DFT results

AlN with dual cation substitution by Zn (8.33%) and Zr (8.33%) in the layered-hexagonal (h-BN-type) phase, layers held planar, clamped to the wurtzite phase's (0001) plane at -2% biaxial strain, one quasi-random Al40Zn4Zr4N48 cell; r²SCAN+rVV10; mean q$_B$(Al): 2.52 e; mean q$_B$(Zn): 1.10 e; mean q$_B$(Zr): 2.29 e; mean q$_B$(N): -2.38 e
isolated Cl adatom on 2% biaxially compressed free-standing monolayer 2H-MoS$_2$; HSE; lowest-energy charge state for a mid-gap Fermi level: 0.00 e; most positive stable charge state: 1 e; stable charge state, min.: -1 e
interstitial O in amorphous Ga2O3, at a site where it rests at charge 0 as a peroxide ion, with O bonded to Ga at 1.97 Å, Ga at 1.98 Å, and O bonded to Ga at 1.94 Å, Ga at 1.95 Å; r²SCAN (remark: a learned potential made the glass; not checked against measurements, and a related check on crystals missed; a single hole may be bound too weakly; one site in one model; includes a lasting rearrangement of the glass); effective correlation energy U_eff: -0.28 eV
surface SiH$_3$N(CH$_3$)$_2$ splitting into N(CH$_3$)$_2$ and SiH$_3$, all adsorbed, on Ni/Si-terminated NiSi(111) precovered with 6.9 Cl per nm², 1.16 nm² cell; optB88-vdW//rev-vdW-DF2 (remark: the same calculation in rev-vdW-DF2 missed its lab check on clean surfaces' barriers; the layer rearranges into a higher form than its reference, and a lower one may exist; only an estimate, as no saddle converged); activation energy from the adsorbed reactant: 1.51 eV; transition-state energy relative to the gas-phase reactant: 0.70 eV
non-crystalline Ga-Zn oxide of metal composition Ga:Zn = 1:1, O atom (bonded to 1 Ga and 2 Zn at 1.79 to 1.99 Å), defect-free, quenched sample 4; r²SCAN with semicore states (remark: such values missed their lab check; a learned potential made the glass; the sign means little, as η is near 1); C_Q (e²qQ/h) of ¹⁷O: 5.12 MHz
atomic H adsorbed on Al/Ir-terminated IrAl(110) precovered with 7.8 H per nm², 1.02 nm² cell; RPBE//rev-vdW-DF2 (remark: the same calculation in rev-vdW-DF2 missed its lab check on clean surfaces); formation energy relative to H$_2$(g): -0.41 eV; coverage-induced change in adsorption energy from the clean surface (positive if weaker): 0.10 eV
the reaction CCCHCHO* + O* → CCCHCO* + OH* on Ir(100); harmonic transition-state theory on r²SCAN+rVV10//rev-vdW-DF2 (remark: the same calculation in rev-vdW-DF2 missed its lab check on barriers); log10 of the forward reaction rate per site in s⁻¹ at unit coverages and 200 °C: -0.6; log10 of the forward reaction rate per site in s⁻¹ at unit coverages and 300 °C: 1.8; log10 of the forward reaction rate per site in s⁻¹ at unit coverages and 400 °C: 3.5; log10 of the reverse rate coefficient in s⁻¹ per surface site at 300 °C, for unit coverages of the reacting species: -1.6
non-crystalline In-Zn oxide of metal composition In:Zn = 5:1, H atom (neighbours In at 1.90 Å (which has 5 O), In at 1.91 Å (4 O); nearest O at 2.42 and 2.70 Å) at an O vacancy holding one H (charge +1; as H on metal; the missing O was bonded to 4 In; nearest metals In at 2.0 Å, In at 2.3 Å, In at 2.5 Å, In at 2.9 Å and Zn at 3.4 Å); LAK on r²SCAN geometries (remark: such values missed their lab check, which had only other elements; a learned potential made the glass); ²H QCC (C_Q): 0.042 MHz; EFG asymmetry parameter η: 0.78
elementary step Mo(NH$_3$)I$_2$* → Mo(NH$_2$)I$_2$* + H* on β-Mo$_2$N(001) (Mo/N termination); harmonic transition-state theory on RPBE//rev-vdW-DF2 (remark: the barrier may be too low, as DFT didn't follow the whole path); log10 of the forward rate coefficient in s⁻¹ at 200 °C: 1.9; log10 of the forward rate coefficient in s⁻¹ at 300 °C: 3.8; log10 of the forward rate coefficient in s⁻¹ at 400 °C: 5.1
α-cristobalite SiO$_2$(101) with 4.9 single Si-OH groups per nm², reaction O-AlEt2* + O3 → O-AlEt(CH2CH2-OOOH)* (oxidant's insertion; following O-H* + AlEt3 → O-AlEt2* + C2H6; the grafted Al is bonded to one O and one OH of the surface), 1.63 nm² cell; transition-state theory on RPBE//r²SCAN+rVV10 (remark: not checked against measurements; a higher saddle may lie on the way; a lower path may exist; a spin crossing wasn't calculated; a structure isn't fully relaxed; an electron probably moves on adsorption; its electronic state is in doubt; one determinant describes ozone poorly; the surface has already gained unpaired spins); log10 k (s⁻¹) for barrier crossing from the adsorbed state, 100 °C: 4.2; log10 k (s⁻¹) for barrier crossing from the adsorbed state, 200 °C: 5.7; log10 k (s⁻¹) for barrier crossing from the adsorbed state, 300 °C: 6.7; log10 k (s⁻¹) for barrier crossing from the adsorbed state, 400 °C: 7.4
bare monoclinic ZrO2(-111), Si atom (bonded to 3 H and N, and to O of the surface) of intact adsorbed SiH3(NiPr2), coverage 0.75 per nm²; HSE06 ΔSCF on r²SCAN+rVV10 geometries (remark: its lab check passed, but had no case like this); Si 2p3/2 core ionization energy (relative to the vacuum level of the surface with no adsorbate, calibrated using one experimental peak): 105.97 eV
Σ27 (115)[1-10] symmetric tilt grain boundary in bcc Ta; r²SCAN + Landauer transport (remark: this method missed its lab check; may depend on the cell's size); specific resistance: 1.09 fΩ m²; ⟨R⟩, average electron reflection probability: 65.7 %; areal Landauer conductance: 0.6047 ×10¹⁵ S/m²
triclinic Ge$_4$Se$_3$S (#2), Ru substitutional on Ge, an ordered alloy, on the 2i site with 1 S + 2 Se neighbours at a mean 2.53 Å; r²SCAN+rVV10 (remark: this charge state isn't settled); Bader charge of the Ru atom in charge state -2: 0.08 e
β-Si$_3$N$_4$(0001) (NH$_2$: 6.0/nm², NH: 6.0/nm²), reaction N-H* + Al(OiPr)3 → N-Al(OiPr)2* + iPrOH (first ligand exchange), 1.50 nm² cell; rev-vdW-DF2//r²SCAN+rVV10 (remark: r2SCAN+rVV10 missed its lab check on barriers; the path ends above the lowest product, and the step's own rise may be far lower); overall barrier E$_b$ (biggest climb from any state to a downstream state, up to and including desorption): 2.14 eV
cluster of 3 Pd atoms on W(110) precovered with 0.5 ML of O at threefold sites in a (2×1) pattern, lowest form found, unreacted with the surface; r²SCAN+rVV10 (remark: this method missed its lab check; rests on an intact structure that is metastable against reacting with the surface; this method wrongly makes the bulk metal magnetic); formation energy per metal atom (reference: bulk metal): 0.08 eV
non-crystalline InGaZnO$_4$ carrying 6.9 OH per nm² of surface, C atom (bonded to 3 H and N; one of 2 alike) of intact adsorbed (3-dimethylaminopropyl)dimethylindium, coverage 0.86 per nm²; r²SCAN on r²SCAN+rVV10 geometries (remark: one small patch, and a learned potential made the glass; the surface is metastable, as it has a lower form; partly dissociated, with a bond stretched by over 18%; a bond of the surface opens); ground-state Bader charge of C: 0.31 e; Bader charge of C with the core hole (hole charge included): -0.83 e; extra electrons in the adsorbate's Bader volumes with the core hole relative to the ground state (overestimate of charge transfer): 0.11; spread of the C 1s initial-state shifts across like atoms (highest minus lowest): 0.22 eV
zinc-blende ZnS (F-43m), S on Zn's site, in its lowest form at each charge; HSE (remark: not checked against measurements); ε(+1/0) − E$_{VBM}$ at ΔV/V = -1.5% (hydrostatic): 0.696 eV; ε(+1/0) − E$_{VBM}$ at ΔV/V = +1.5% (hydrostatic): 0.780 eV; thermodynamic transition level +1/0 above the valence band edge for -2% biaxial strain on (001), in the most stable defect orientation: 0.619 eV; thermodynamic transition level +1/0 above the valence band edge for +2% biaxial strain on (001), in the most stable defect orientation: 0.675 eV; defect level E(+1/0) − E$_v$ in the most stable orientation, uniaxially stressed along [110] to -1% strain: 0.677 eV; defect level E(+1/0) − E$_v$ in the most stable orientation, uniaxially stressed along [110] to +1% strain: 0.726 eV
the reaction Al(CH3)3* → Al(CH3)2* + CH3* on Al/Ni-terminated NiAl(110) precovered with 1.2 dmap per nm², 1.64 nm² cell, dmap: 1-dimethylamino-2-propoxide; r²SCAN+rVV10//rev-vdW-DF2 (remark: the same calculation in rev-vdW-DF2 missed its lab check on clean surfaces' barriers; the layer rearranges into a lower form than its reference; counts from the reactant's rearranged layer; the top may be too high, as its layer is in a higher form than the reactant's; the search may have missed a lower arrangement of the layer); activation energy from the adsorbed reactant: 0.21 eV
amorphous Ga-Zn oxide (Ga:Zn = 1:5), Zn atom (bonded to 4 O; 2.15 Å from the defect) at an O vacancy holding two H (charge +2; as one H on metal and a hydroxyl; the missing O was bonded to 1 Ga and 3 Zn; nearest metals Ga at 1.7 Å, Zn at 2.1 Å, Zn at 2.1 Å, Zn at 2.3 Å and Zn at 3.4 Å); HSE06 on r²SCAN geometries (remark: such values missed their lab check; a learned potential made the glass); ⁶⁷Zn quadrupolar coupling constant C_Q: -27.8 MHz
hydroxylated α-Al$_2$O$_3$ (0001) with a bridging OH density of 15.3 nm⁻², reaction O-H* + SiBr4 → O-SiBr3* + HBr (first ligand exchange), 1.37 nm² cell; RPBE//r²SCAN+rVV10 (remark: not checked against measurements); reactant adsorption energy (negative if bound): 0.25 eV; ΔE$_{rxn}$ (separated reactants → separated products): 0.55 eV; reaction energy from separated reactants to separated products at the most favorable site found: 0.41 eV
third transition state in the aqueous cleavage of the Si-Ge bond of Si(OH)2-Ge on an edge of a ten-atom cage cut from silicon and capped with H, as on a (100) face, with Si elsewhere (a cluster model of SiGe) by water, 3 further explicit waters, in pure water, associative path; at this point: 2 H transfers; B3LYP-D4/C-PCM; interatomic distance r(Si-Ge) for the bond to the departing group: 4.267 Å; imaginary frequency (absolute value): 484 cm⁻¹
NH$_3$* decomposition to NH$_2$* + H* over Mo(110) in the presence of coadsorbed ethylcyclopentadienyl (EtCp) at 2.3 nm⁻², 1.75 nm² cell; rev-vdW-DF2 (remark: this method missed its lab check on clean surfaces' barriers; any barrier to entering the layer is left out); transition-state energy relative to the gas-phase reactant: 0.03 eV
non-crystalline In-Zn oxide of metal composition In:Zn = 2:1, O atom (neighbours Zn at 1.92 Å (which has 4 O), In at 2.05 Å (5 O), In at 2.07 Å (6 O); 3.07 Å from the defect) at interstitial H (charge -1; as H on metal; nearest metals In at 1.8 Å, In at 2.0 Å, Zn at 2.9 Å, Zn at 3.1 Å and In at 3.4 Å); LAK ΔSCF on r²SCAN geometries (remark: not checked against measurements; a learned potential made the glass; usually not the lowest form at this charge; without the cell's charged background, about 0.2 eV higher per unit of positive charge); XPS chemical shift ΔE$_b$ of the O 1s level relative to its mean in the defect-free film: -0.56 eV
diamond-cubic Ge (Fd-3m), C on Ge's site next to a vacancy of Ge, at the measured lattice, charge -3, spin 1/2, about Cs symmetry, nucleus: Ge with 4 Ge at 2.45 Å, 6.43 Å from the atom with the most spin, mean of 3 alike; r²SCAN on HSE06 geometries; N↑ − N↓ in the atom's Voronoi cell: 0.009 electrons
non-crystalline Ga-Zn oxide of metal composition Ga:Zn = 1:2, Zn atom (bonded to 4 O; 3.95 Å from the defect) at an O vacancy (charge +2; the missing O was bonded to 1 Ga and 2 Zn; nearest metals Zn at 1.7 Å, Ga at 2.6 Å, Zn at 3.1 Å, Zn at 3.2 Å and Ga at 3.3 Å); LAK on r²SCAN geometries (remark: such values missed their lab check; a learned potential made the glass); ⁶⁷Zn quadrupolar coupling constant C_Q: 48.8 MHz
amorphous In-Ga oxide (In:Ga = 2:1), Ga atom (bonded to 5 O; 3.85 Å from the defect) at an O vacancy holding one H (charge -1; as H on metal; the missing O was bonded to 2 In and 1 Ga; nearest metals Ga at 1.5 Å, In at 2.0 Å, In at 2.6 Å, In at 3.2 Å and Ga at 3.2 Å); LAK on r²SCAN geometries (remark: such values missed their lab check; a learned potential made the glass; it may ionize in a larger cell; metals trap two of the electrons, and in HSE06 such forms are almost never as stable as charge +1); ⁷¹Ga C_Q: 9.0 MHz
4H-silicon carbide, defect pair of a F substitutional on C and a vanadium substitutional on Si, 4H polytype, charge +3, Cs symmetry; RPBE at r²SCAN's lattice; smallest bond length r(F–Si) at the defect centre: 1.931 Å
amorphous In-Ga-Zn-O (In:Ga:Zn = 3:1:2), O atom (neighbours Ga at 1.98 Å (which has 4 O), Zn at 2.11 Å (4 O), In at 2.12 Å (5 O), Ga at 2.22 Å (5 O); 2.39 Å from the defect) at an O vacancy (charge 0; the missing O was bonded to 3 In and 1 Ga; nearest metals In at 1.5 Å, Ga at 1.8 Å, In at 2.3 Å, In at 2.4 Å and Zn at 3.0 Å); r²SCAN with half a core hole (remark: such values missed their lab check; a learned potential made the glass; it may ionize in a larger cell); shift in the O K-edge absorption threshold with respect to the same atom without the defect: -1.00 eV; O K-edge NEXAFS centroid shift referenced to the same atom without the defect: -0.43 eV
[GeOF(OH)]2− in water, trigonal pyramidal, singlet; ωB97M-V/SMD//B3LYP-D4 with no outer waters; Wiberg bond order of the Ge–F bond: 0.43; WBI(Ge–O$_{oxo}$): 1.07; Wiberg bond order of the Ge–hydroxide bond: 0.59
aqueous [La(C2H4NO2)2(H2O)5]⁺, capped square antiprismatic, singlet, ligand bound by 2 amine N and 2 carboxyl O; ligand, in any protonation state: glycinate; B3LYP-D4/C-PCM with 12 explicit outer waters; mean La–O_carboxyl distance: 2.556 Å; mean lanthanum–amine nitrogen bond length: 2.760 Å; average La–O$_w$ bond distance: 2.691 Å; n$_{HB}$ donated to outer-shell waters: 9; hydrogen-bond number N$_{HB}$ (donor: outer waters, acceptor: solute): 8
gas-phase oxidative addition WCp2 + N2H4 → W(NH2)2Cp2; ωB97X-D3(BJ); N···N separation in the product (cleaved bond): 2.57 Å; product Mayer bond order (MBO) for the broken N–N bond: 0.00; interatomic distance R(W-N) of the newly created bond in the product: 2.07 Å; Mayer bond order of the new W-N bond in the product: 1.03; net atomic charge of W in the product from Hirshfeld population analysis: 0.41 e
cubic indium arsenide (#216), in tension along [211], other stresses relaxed; RPBE (remark: the same calculation in r2SCAN missed its lab check); ideal strength in tension (first peak of the true stress vs. strain curve): 7.55 GPa